Task: estimate the PET-MAD-S 1.6 (machine-learned potential) result for AuPd₇ (Fm3̄m).
Answer: formation energy -0.01 eV/atom

Task: estimate the r²SCAN result for K2SnF6 (Fm-3m).
Answer: formation energy -2.94 eV/atom

Task: estimate the LDA result for ZnNiCoTi (F4̄3m).
Answer: formation energy -0.41 eV/atom

Task: estimate the PET-OMat-S (machine-learned potential) result for NiPd7Al8 (Cm).
Answer: formation energy -0.68 eV/atom

Q: What does HSE06 give for NiCo₂Mn (I4̄m2) (remark: doubtful: it includes the strain energy of another functional's geometry)?
A: The formation energy is 0.03 eV/atom.

Task: estimate the BLYP result for Al₂Li₂SeS₃ (P1) (P1-ordered, unlike-pair fraction 58%) (remark: doubtful: it includes the strain energy of another functional's geometry).
Answer: formation energy -1.33 eV/atom

Q: What does LDA give for HfTa4C4P (I4/mmm) (remark: doubtful: it includes the strain energy of another functional's geometry)?
A: The formation energy is -0.58 eV/atom.

Task: estimate the PET-OMat-S (machine-learned potential) result for Ba₂NaRbP₂ (P4̄m2).
Answer: formation energy -0.66 eV/atom

Task: estimate the PBEsol result for Sn₁₂Cu₂LaSr (I4/mmm).
Answer: formation energy -0.15 eV/atom

Q: What does r2SCAN+D3(BJ) give for calcium hexafluoroplumbate(IV) (R3̄)?
A: The formation energy is -2.89 eV/atom.

Q: What does PET-MAD-S 1.6 (machine-learned potential) give for AgSrBaSb (F4̄3m)?
A: The formation energy is -0.83 eV/atom.

Task: estimate the LDA result for AgMgCl₃ (P3̄1m) (remark: doubtful: it includes the strain energy of another functional's geometry).
Answer: formation energy -1.43 eV/atom

Task: estimate the r²SCAN result for NbPtAl (P-62m).
Answer: formation energy -0.67 eV/atom

Q: What does PET-OMAD-S (machine-learned potential) give for WVSi₂C₄ (P3m1)?
A: The formation energy is 0.09 eV/atom.

Task: estimate the rSCAN result for RbSbV2O6 (I-42m) (remark: doubtful: it includes the strain energy of another functional's geometry).
Answer: formation energy -2.05 eV/atom

Q: What does PET-MAD-S 1.6 (machine-learned potential) give for sulvanite copper niobium sulfide?
A: The formation energy is -0.74 eV/atom.